PBEsol gives Al1 As1 Bi1 P1 (Pmm2) (at 0.5 GPa) a unit-cell edge length a of 4.029 Å, a b-axis length of 4.255 Å, a unit cell dimension c of 6.270 Å, a density of 5.280 g/cc, a mean distance to the closest neighbouring atom of 2.491 Å and a minimum distance from P to its nearest neighbors of 2.364 Å.
PET-MAD-S 1.6 (machine-learned potential) gives C6 Nb2 Sr1 Ta1 (Cm) (-3.6% biaxial strain in the (010) plane, other dimensions held) a strain energy E$_{s}$ of 41.40 meV per atom and a mean in-plane stress (negative in compression) of -15.96 GPa.
r2SCAN predicts that C2 Ge1 Sn3 (I-4m2) (+2% uniaxial strain along [110]) (remark: doubtful) has a density of states N(E) averaged over approximately E$_{F}$ ± 0.2 eV of 0.046 states/eV per atom.
PBE gives SiC (P63/mmc) a density of 3.900 g/cc, a mean distance to the closest neighbouring atom of 2.044 Å, a unit-cell edge length a of 2.877 Å, a unit cell dimension c of 4.764 Å and a minimum nearest-neighbour distance for Si of 2.044 Å. In experiments on SiC (alpha, P63mc), the density is 3.15 g/cm³ (single crystal).